{"compound": "NaHF2 (sodium bifluoride)", "space_group": "R-3m, No. 166", "method": "DFT (r2SCAN)", "shortest H–F bond length [Å]": 1.14, "shortest Na–F bond length [Å]": 2.29}
{"compound": "A-gadolinium oxide", "method": "DFT (r2SCAN)", "shortest Gd–O bond length [Å]": 2.24}